Relaxed structures from a DFT study of AlCl3 adsorbed on Al-terminated Al3Ti(110) precovered with 17.9 Ti per nm²

They can include metastable forms and reference structures, such as a clean host or a free molecule. Learned potentials proposed many of the starting structures, and made any amorphous part.

A slab (Al67Cl3Ti43), relaxed in rev-vdW-DF2 with the first 48 atoms held:
113
Lattice="10.842 0 0 -2.7105 12.9145 0 0 0 27.5" pbc="T T F"
Al 1.355 2.152 6
Al 4.066 2.152 6
Al 6.776 2.152 6
Al 9.487 2.152 6
Al -1.355 6.457 6
Al 1.355 6.457 6
Al 4.066 6.457 6
Al 6.776 6.457 6
Al -1.355 10.762 6
Al 1.355 10.762 6
Al 4.066 10.762 6
Al 6.776 10.762 6
Al 0 0 7.355
Ti 2.711 0 7.355
Al 5.421 0 7.355
Ti 8.132 0 7.355
Ti 0 4.305 7.355
Al 2.71 4.305 7.355
Ti 5.421 4.305 7.355
Al 8.132 4.305 7.355
Al 0 8.61 7.355
Ti 2.711 8.61 7.355
Al 5.421 8.61 7.355
Ti 8.131 8.61 7.355
Al 1.355 2.152 8.71
Al 4.066 2.152 8.71
Al 6.776 2.152 8.71
Al 9.487 2.152 8.71
Al -1.355 6.457 8.71
Al 1.355 6.457 8.71
Al 4.066 6.457 8.71
Al 6.776 6.457 8.71
Al -1.355 10.762 8.71
Al 1.355 10.762 8.71
Al 4.066 10.762 8.71
Al 6.776 10.762 8.71
Ti 0 0 10.066
Al 2.711 0 10.066
Ti 5.421 0 10.066
Al 8.132 0 10.066
Al 0 4.305 10.066
Ti 2.71 4.305 10.066
Al 5.421 4.305 10.066
Ti 8.132 4.305 10.066
Ti 0 8.61 10.066
Al 2.711 8.61 10.066
Ti 5.421 8.61 10.066
Al 8.131 8.61 10.066
Al 1.355 2.148 11.444
Al 4.066 2.148 11.414
Al 6.785 2.154 11.389
Al 9.494 2.152 11.409
Al -1.356 6.462 11.436
Al 1.35 6.457 11.406
Al 4.056 6.454 11.395
Al 6.775 6.464 11.43
Al -1.355 10.762 11.434
Al 1.369 10.762 11.443
Al 6.764 10.763 11.443
Al 4.065 10.761 11.494
Ti 8.142 0.021 12.745
Ti -0.001 4.304 12.735
Al 2.702 4.287 12.744
Ti 5.425 4.303 12.717
Ti 2.714 0.014 12.765
Al 5.44 0.007 12.782
Al 8.139 4.33 12.751
Al -0.001 8.625 12.77
Ti 2.702 8.589 12.763
Al 5.406 8.597 12.765
Ti 8.128 8.603 12.774
Al 8.133 12.9 12.793
Al 4.011 2.198 14.149
Al 6.767 2.209 14.085
Al 9.535 2.187 14.132
Al 1.311 6.429 14.122
Al 4.099 6.381 14.098
Al 6.823 6.41 14.216
Al 9.47 6.479 14.243
Al 6.688 10.746 14.176
Al -1.352 10.758 14.199
Al 1.422 10.785 14.171
Al 1.353 2.156 14.285
Al 4.047 10.767 15.238
Ti 5.376 0.263 15.522
Ti 8.147 0.306 15.52
Ti 5.423 4.216 15.511
Ti 8.135 4.194 15.488
Ti 2.694 4.41 15.496
Ti 5.453 8.406 15.485
Ti 0.018 8.64 15.507
Ti -0.035 4.35 15.568
Ti 2.721 8.255 15.57
Ti 8.146 8.731 15.623
Ti -0.007 12.848 15.57
Ti 8.133 12.817 15.567
Ti 9.612 2.075 16.933
Ti 3.911 2.168 16.926
Ti 6.768 2.313 16.929
Ti 4.171 6.269 16.916
Ti 1.223 6.486 16.934
Ti 6.41 10.742 16.885
Ti 1.69 10.756 16.88
Ti 1.384 2.589 17.042
Ti 9.336 6.12 17.008
Ti 6.842 6.721 17.016
Ti -1.218 10.748 16.988
Ti 4.07 9.292 17.644
Ti 4.059 12.216 17.632
Cl 0.263 10.759 19.199
Al 2.581 10.764 19.411
Cl 3.41 8.916 20.281
Cl 3.422 12.618 20.263

A slab (Al67Cl3Ti43), relaxed in rev-vdW-DF2 with the first 48 atoms held:
113
Lattice="10.842 0 0 -2.7105 12.9145 0 0 0 27.5" pbc="T T F"
Al 1.355 2.152 6
Al 4.066 2.152 6
Al 6.776 2.152 6
Al 9.487 2.152 6
Al -1.355 6.457 6
Al 1.355 6.457 6
Al 4.066 6.457 6
Al 6.776 6.457 6
Al -1.355 10.762 6
Al 1.355 10.762 6
Al 4.066 10.762 6
Al 6.776 10.762 6
Al 0 0 7.355
Ti 2.711 0 7.355
Al 5.421 0 7.355
Ti 8.132 0 7.355
Ti 0 4.305 7.355
Al 2.71 4.305 7.355
Ti 5.421 4.305 7.355
Al 8.132 4.305 7.355
Al 0 8.61 7.355
Ti 2.711 8.61 7.355
Al 5.421 8.61 7.355
Ti 8.131 8.61 7.355
Al 1.355 2.152 8.71
Al 4.066 2.152 8.71
Al 6.776 2.152 8.71
Al 9.487 2.152 8.71
Al -1.355 6.457 8.71
Al 1.355 6.457 8.71
Al 4.066 6.457 8.71
Al 6.776 6.457 8.71
Al -1.355 10.762 8.71
Al 1.355 10.762 8.71
Al 4.066 10.762 8.71
Al 6.776 10.762 8.71
Ti 0 0 10.066
Al 2.711 0 10.066
Ti 5.421 0 10.066
Al 8.132 0 10.066
Al 0 4.305 10.066
Ti 2.71 4.305 10.066
Al 5.421 4.305 10.066
Ti 8.132 4.305 10.066
Ti 0 8.61 10.066
Al 2.711 8.61 10.066
Ti 5.421 8.61 10.066
Al 8.131 8.61 10.066
Al 1.356 2.15 11.442
Al 4.068 2.146 11.428
Al 6.787 2.159 11.392
Al 9.497 2.161 11.422
Al 1.344 6.449 11.409
Al 4.052 6.458 11.379
Al 6.778 6.464 11.412
Al 9.486 6.452 11.449
Al -1.355 10.765 11.421
Al 6.767 10.765 11.433
Al 1.366 10.756 11.459
Al 4.069 10.757 11.492
Ti 2.733 0.01 12.746
Ti 8.152 0.033 12.716
Al 2.7 4.29 12.735
Ti 5.419 4.312 12.684
Al -0.013 8.598 12.737
Al 0.013 0.018 12.775
Ti -0.002 4.286 12.819
Al 8.139 4.323 12.764
Ti 2.688 8.593 12.75
Al 5.392 8.606 12.785
Ti 8.117 8.609 12.759
Al 2.738 12.888 12.823
Al 6.743 2.256 14.101
Al 1.279 6.428 14.137
Al 4.067 6.396 14.059
Al 6.848 6.43 14.141
Al 6.663 10.746 14.145
Al 9.536 2.172 14.19
Al 4.026 2.257 14.21
Al -1.368 10.759 14.172
Al 1.35 2.157 14.278
Al 9.481 6.439 14.29
Al 1.429 10.764 14.271
Al 4.027 10.722 15.269
Ti 8.032 0.262 15.408
Ti 2.572 4.441 15.437
Ti 5.441 4.42 15.449
Ti 0.019 8.606 15.425
Ti 8.231 4.196 15.515
Ti 2.759 8.269 15.536
Ti 5.482 8.335 15.534
Ti 8.096 12.843 15.539
Ti -0.017 12.888 15.491
Ti 5.362 0.23 15.572
Ti 8.138 8.735 15.598
Ti -0.013 4.198 15.827
Ti 6.624 2.334 16.914
Ti 4.06 6.235 16.889
Ti 6.95 6.3 16.898
Ti 6.443 10.727 16.854
Ti 3.863 2.766 17.001
Ti 1.261 6.741 16.971
Ti -1.309 6.875 17.023
Ti -1.073 10.725 16.978
Ti 1.414 1.728 17.079
Ti 9.386 1.752 17.065
Ti 1.724 10.424 17.116
Ti 4.21 9.332 17.607
Ti 4.174 12.243 17.616
Al 3.993 0.096 17.781
Cl 7.725 1.375 18.987
Cl 0.14 10.173 19.024
Cl 2.878 1.834 19.176

A slab (Al67Cl3Ti43), relaxed in rev-vdW-DF2 with the first 48 atoms held:
113
Lattice="10.842 0 0 -2.7105 12.9145 0 0 0 27.5" pbc="T T F"
Al 1.355 2.152 6
Al 4.066 2.152 6
Al 6.776 2.152 6
Al 9.487 2.152 6
Al -1.355 6.457 6
Al 1.355 6.457 6
Al 4.066 6.457 6
Al 6.776 6.457 6
Al -1.355 10.762 6
Al 1.355 10.762 6
Al 4.066 10.762 6
Al 6.776 10.762 6
Al 0 0 7.355
Ti 2.711 0 7.355
Al 5.421 0 7.355
Ti 8.132 0 7.355
Ti 0 4.305 7.355
Al 2.71 4.305 7.355
Ti 5.421 4.305 7.355
Al 8.132 4.305 7.355
Al 0 8.61 7.355
Ti 2.711 8.61 7.355
Al 5.421 8.61 7.355
Ti 8.131 8.61 7.355
Al 1.355 2.152 8.71
Al 4.066 2.152 8.71
Al 6.776 2.152 8.71
Al 9.487 2.152 8.71
Al -1.355 6.457 8.71
Al 1.355 6.457 8.71
Al 4.066 6.457 8.71
Al 6.776 6.457 8.71
Al -1.355 10.762 8.71
Al 1.355 10.762 8.71
Al 4.066 10.762 8.71
Al 6.776 10.762 8.71
Ti 0 0 10.066
Al 2.711 0 10.066
Ti 5.421 0 10.066
Al 8.132 0 10.066
Al 0 4.305 10.066
Ti 2.71 4.305 10.066
Al 5.421 4.305 10.066
Ti 8.132 4.305 10.066
Ti 0 8.61 10.066
Al 2.711 8.61 10.066
Ti 5.421 8.61 10.066
Al 8.131 8.61 10.066
Al 1.356 2.145 11.436
Al 4.069 2.144 11.418
Al 6.789 2.158 11.391
Al 9.495 2.153 11.41
Al 1.346 6.451 11.408
Al 4.059 6.454 11.385
Al 6.775 6.468 11.417
Al 9.484 6.463 11.444
Al -1.36 10.759 11.437
Al 1.363 10.763 11.447
Al 4.067 10.767 11.481
Al 6.764 10.761 11.46
Ti 0.007 4.306 12.745
Al 2.706 4.278 12.746
Ti 5.417 4.3 12.7
Al 8.144 4.332 12.738
Ti 2.691 8.59 12.717
Ti 2.72 0.005 12.763
Al 5.444 0.006 12.771
Ti 8.143 0.021 12.762
Al -0.006 8.61 12.781
Al 5.394 8.629 12.792
Ti 8.121 8.601 12.797
Al -2.705 12.894 12.793
Al 6.779 2.235 14.086
Al 9.56 2.192 14.132
Al 4.103 6.383 14.075
Al 1.379 2.141 14.245
Al 4.035 2.201 14.172
Al 1.314 6.42 14.151
Al 6.831 6.409 14.153
Al 6.728 10.742 14.226
Al -1.355 10.757 14.199
Al 1.438 10.785 14.221
Al 9.477 6.472 14.281
Al 4.101 10.785 15.21
Ti 2.726 8.371 15.379
Ti 5.419 0.247 15.485
Ti 8.167 0.326 15.523
Ti 8.214 4.219 15.479
Ti 5.444 4.32 15.494
Ti 2.733 4.371 15.484
Ti 5.515 8.374 15.519
Ti -0.001 8.637 15.523
Ti 0.063 4.3 15.584
Ti 0.019 12.858 15.555
Ti 8.131 12.863 15.565
Ti 8.147 8.716 15.709
Ti 6.768 2.402 16.916
Ti 4.054 6.331 16.882
Ti 6.935 6.29 16.901
Ti 4.021 1.98 16.977
Ti 9.626 2.119 16.953
Ti 1.484 2.534 17.018
Ti 9.513 6.087 17.044
Ti 1.415 6.721 17.027
Ti 6.376 10.735 16.985
Ti -1.264 10.799 16.993
Ti 1.681 10.872 17.024
Ti 3.902 9.225 17.53
Ti 4.132 12.303 17.553
Cl 0.159 10.783 18.922
Cl 3.028 7.231 18.969
Al 4.798 10.755 19.585
Cl 5.38 10.444 21.61

A slab (Al67Cl3Ti43), relaxed in rev-vdW-DF2 with the first 48 atoms held:
113
Lattice="10.842 0 0 -2.7105 12.9145 0 0 0 27.5" pbc="T T F"
Al 1.355 2.152 6
Al 4.066 2.152 6
Al 6.776 2.152 6
Al 9.487 2.152 6
Al -1.355 6.457 6
Al 1.355 6.457 6
Al 4.066 6.457 6
Al 6.776 6.457 6
Al -1.355 10.762 6
Al 1.355 10.762 6
Al 4.066 10.762 6
Al 6.776 10.762 6
Al 0 0 7.355
Ti 2.711 0 7.355
Al 5.421 0 7.355
Ti 8.132 0 7.355
Ti 0 4.305 7.355
Al 2.71 4.305 7.355
Ti 5.421 4.305 7.355
Al 8.132 4.305 7.355
Al 0 8.61 7.355
Ti 2.711 8.61 7.355
Al 5.421 8.61 7.355
Ti 8.131 8.61 7.355
Al 1.355 2.152 8.71
Al 4.066 2.152 8.71
Al 6.776 2.152 8.71
Al 9.487 2.152 8.71
Al -1.355 6.457 8.71
Al 1.355 6.457 8.71
Al 4.066 6.457 8.71
Al 6.776 6.457 8.71
Al -1.355 10.762 8.71
Al 1.355 10.762 8.71
Al 4.066 10.762 8.71
Al 6.776 10.762 8.71
Ti 0 0 10.066
Al 2.711 0 10.066
Ti 5.421 0 10.066
Al 8.132 0 10.066
Al 0 4.305 10.066
Ti 2.71 4.305 10.066
Al 5.421 4.305 10.066
Ti 8.132 4.305 10.066
Ti 0 8.61 10.066
Al 2.711 8.61 10.066
Ti 5.421 8.61 10.066
Al 8.131 8.61 10.066
Al 1.357 2.144 11.434
Al 4.067 2.151 11.428
Al 6.789 2.158 11.404
Al 9.49 2.156 11.424
Al 1.352 6.45 11.414
Al -1.357 6.464 11.394
Al 4.061 6.455 11.398
Al 6.772 6.466 11.404
Al -1.358 10.759 11.433
Al 1.365 10.762 11.433
Al 4.059 10.771 11.491
Al 6.763 10.764 11.487
Al 5.442 0.032 12.749
Ti 0.012 4.309 12.732
Ti 5.42 4.306 12.714
Al 8.142 4.316 12.713
Ti 2.694 8.578 12.721
Ti 2.722 0.005 12.764
Ti 8.149 0.026 12.823
Al 2.71 4.266 12.781
Al -0.004 8.618 12.76
Ti 8.116 8.59 12.753
Al 5.39 8.666 12.831
Al -2.706 12.904 12.762
Al 6.79 2.259 14.134
Al -1.331 6.439 14.105
Al 4.05 6.376 14.103
Al 6.773 6.389 14.117
Al 1.47 10.781 14.145
Al 1.389 2.123 14.232
Al 4.03 2.173 14.22
Al 9.54 2.243 14.193
Al 1.331 6.435 14.168
Al -1.342 10.743 14.188
Al 6.776 10.702 14.383
Al 4.154 10.782 15.284
Ti 5.469 0.21 15.435
Ti 8.164 4.391 15.43
Ti -0.001 0.011 15.462
Ti 0.098 4.324 15.546
Ti 5.369 4.337 15.513
Ti 8.119 8.334 15.539
Ti 2.726 8.369 15.476
Ti -0.02 8.634 15.513
Ti 8.149 0.347 15.648
Ti 2.658 4.348 15.562
Ti 5.429 8.314 15.58
Ti -0.011 12.818 15.622
Ti 1.685 10.697 16.84
Ti 3.995 6.264 16.929
Ti 6.769 6.3 16.939
Ti -1.237 6.423 16.855
Ti -1.736 10.729 16.924
Ti 1.219 1.913 17.017
Ti 4.108 1.871 17.044
Ti 6.796 2.377 16.963
Ti 1.343 6.763 17.022
Ti 9.539 2.805 17.086
Ti 6.354 10.497 17.196
Ti 3.906 9.351 17.606
Ti 3.941 12.27 17.671
Al 9.613 0.122 17.801
Cl 5.697 1.411 19.009
Cl 7.973 10.245 19.03
Cl -0.132 1.896 19.183

A slab (Al67Cl3Ti43), relaxed in rev-vdW-DF2 with the first 48 atoms held:
113
Lattice="10.842 0 0 -2.7105 12.9145 0 0 0 27.5" pbc="T T F"
Al 1.355 2.152 6
Al 4.066 2.152 6
Al 6.776 2.152 6
Al 9.487 2.152 6
Al -1.355 6.457 6
Al 1.355 6.457 6
Al 4.066 6.457 6
Al 6.776 6.457 6
Al -1.355 10.762 6
Al 1.355 10.762 6
Al 4.066 10.762 6
Al 6.776 10.762 6
Al 0 0 7.355
Ti 2.711 0 7.355
Al 5.421 0 7.355
Ti 8.132 0 7.355
Ti 0 4.305 7.355
Al 2.71 4.305 7.355
Ti 5.421 4.305 7.355
Al 8.132 4.305 7.355
Al 0 8.61 7.355
Ti 2.711 8.61 7.355
Al 5.421 8.61 7.355
Ti 8.131 8.61 7.355
Al 1.355 2.152 8.71
Al 4.066 2.152 8.71
Al 6.776 2.152 8.71
Al 9.487 2.152 8.71
Al -1.355 6.457 8.71
Al 1.355 6.457 8.71
Al 4.066 6.457 8.71
Al 6.776 6.457 8.71
Al -1.355 10.762 8.71
Al 1.355 10.762 8.71
Al 4.066 10.762 8.71
Al 6.776 10.762 8.71
Ti 0 0 10.066
Al 2.711 0 10.066
Ti 5.421 0 10.066
Al 8.132 0 10.066
Al 0 4.305 10.066
Ti 2.71 4.305 10.066
Al 5.421 4.305 10.066
Ti 8.132 4.305 10.066
Ti 0 8.61 10.066
Al 2.711 8.61 10.066
Ti 5.421 8.61 10.066
Al 8.131 8.61 10.066
Al 1.357 2.147 11.429
Al 4.067 2.14 11.41
Al 6.785 2.155 11.388
Al 9.496 2.163 11.426
Al -1.355 6.458 11.417
Al 1.348 6.451 11.413
Al 4.055 6.453 11.395
Al 6.776 6.462 11.42
Al -1.354 10.762 11.436
Al 6.769 10.762 11.438
Al 1.365 10.756 11.487
Al 4.071 10.754 11.48
Ti 8.148 0.027 12.703
Al 2.704 4.297 12.741
Ti 5.425 4.301 12.685
Al 8.14 4.331 12.745
Al 0.006 0.01 12.778
Ti 2.728 0.008 12.766
Ti 0.002 4.301 12.79
Al -0.005 8.608 12.767
Ti 2.699 8.595 12.769
Al 5.396 8.598 12.771
Ti 8.114 8.608 12.777
Al 2.741 12.862 12.825
Al 4.027 2.21 14.13
Al 6.773 2.241 14.084
Al 1.318 6.425 14.146
Al 4.067 6.373 14.105
Al 1.339 2.175 14.213
Al 9.555 2.214 14.225
Al 6.824 6.404 14.186
Al 9.464 6.47 14.162
Al 6.675 10.74 14.169
Al -1.358 10.751 14.187
Al 1.364 10.773 14.379
Al 4.038 10.748 15.249
Ti 8.112 0.216 15.366
Ti 2.581 4.35 15.474
Ti 5.386 4.283 15.465
Ti 8.215 4.303 15.486
Ti 2.736 8.341 15.533
Ti 5.492 8.377 15.474
Ti -0.038 8.48 15.485
Ti 8.129 12.847 15.549
Ti 2.713 0.166 15.554
Ti 5.38 0.269 15.561
Ti -0.037 4.522 15.749
Ti 8.105 8.773 15.668
Ti 3.962 2.308 16.899
Ti 6.841 2.37 16.894
Ti 4.071 6.156 16.901
Ti 9.353 6.556 16.921
Ti -1.084 10.764 16.934
Ti 6.453 10.809 16.947
Ti 1.228 1.905 16.986
Ti 6.751 6.153 16.95
Ti 1.373 6.608 16.997
Ti 9.391 1.761 17.062
Ti 1.872 10.759 17.148
Ti 4.221 9.182 17.549
Ti 4.276 12.359 17.541
Cl 0.234 10.757 18.935
Cl 7.754 1.44 19.008
Al 4.716 10.723 19.605
Cl 5.197 10.911 21.673

A slab (Al66Ti43), relaxed in rev-vdW-DF2 with the first 48 atoms held:
109
Lattice="10.842 0 0 -2.7105 12.9145 0 0 0 27.5" pbc="T T F"
Al 1.355 2.152 6
Al 4.066 2.152 6
Al 6.776 2.152 6
Al 9.487 2.152 6
Al -1.355 6.457 6
Al 1.355 6.457 6
Al 4.066 6.457 6
Al 6.776 6.457 6
Al -1.355 10.762 6
Al 1.355 10.762 6
Al 4.066 10.762 6
Al 6.776 10.762 6
Al 0 0 7.355
Ti 2.711 0 7.355
Al 5.421 0 7.355
Ti 8.132 0 7.355
Ti 0 4.305 7.355
Al 2.71 4.305 7.355
Ti 5.421 4.305 7.355
Al 8.132 4.305 7.355
Al 0 8.61 7.355
Ti 2.711 8.61 7.355
Al 5.421 8.61 7.355
Ti 8.131 8.61 7.355
Al 1.355 2.152 8.71
Al 4.066 2.152 8.71
Al 6.776 2.152 8.71
Al 9.487 2.152 8.71
Al -1.355 6.457 8.71
Al 1.355 6.457 8.71
Al 4.066 6.457 8.71
Al 6.776 6.457 8.71
Al -1.355 10.762 8.71
Al 1.355 10.762 8.71
Al 4.066 10.762 8.71
Al 6.776 10.762 8.71
Ti 0 0 10.066
Al 2.711 0 10.066
Ti 5.421 0 10.066
Al 8.132 0 10.066
Al 0 4.305 10.066
Ti 2.71 4.305 10.066
Al 5.421 4.305 10.066
Ti 8.132 4.305 10.066
Ti 0 8.61 10.066
Al 2.711 8.61 10.066
Ti 5.421 8.61 10.066
Al 8.131 8.61 10.066
Al 1.356 2.146 11.45
Al 4.066 2.145 11.416
Al 9.494 2.149 11.408
Al 6.784 2.15 11.393
Al -1.356 6.462 11.44
Al 1.349 6.461 11.404
Al 4.057 6.456 11.394
Al 6.776 6.463 11.424
Al -1.355 10.766 11.428
Al 1.365 10.766 11.444
Al 6.767 10.762 11.439
Al 4.065 10.761 11.491
Ti -0.001 4.306 12.732
Al 2.701 4.285 12.738
Ti 5.426 4.304 12.705
Al 8.14 4.321 12.749
Ti 2.716 0.014 12.793
Ti 8.141 0.011 12.757
Al -0.003 8.631 12.773
Ti 2.703 8.598 12.766
Al 5.405 8.603 12.77
Ti 8.126 8.598 12.769
Al -2.707 12.904 12.78
Al 2.728 12.908 12.783
Al 6.751 2.203 14.092
Al 9.53 2.174 14.128
Al 1.302 6.44 14.115
Al 4.097 6.386 14.09
Al 4.011 2.201 14.15
Al 6.823 6.407 14.193
Al 6.708 10.743 14.169
Al -1.353 10.766 14.173
Al 1.408 10.791 14.176
Al 1.364 2.139 14.306
Al 9.471 6.48 14.258
Al 4.049 10.762 15.077
Ti 5.329 0.231 15.511
Ti 8.121 0.315 15.546
Ti 5.42 4.248 15.487
Ti 8.134 4.181 15.488
Ti -0.033 4.328 15.547
Ti 2.674 4.43 15.479
Ti 5.462 8.388 15.492
Ti 0.014 8.68 15.519
Ti 8.131 12.832 15.533
Ti 2.716 8.255 15.567
Ti 8.132 8.724 15.611
Ti -0.003 12.774 15.701
Ti 9.614 2.134 16.927
Ti 3.899 2.346 16.917
Ti 6.74 2.315 16.925
Ti 4.154 6.243 16.917
Ti 1.196 6.488 16.929
Ti -1.363 10.725 16.933
Ti 1.702 10.673 16.903
Ti 6.416 10.785 16.889
Ti 9.349 6.064 17.022
Ti 6.872 6.614 17
Ti 1.402 2.622 17.064
Ti 4.094 9.414 17.516
Ti 4.02 12.082 17.499
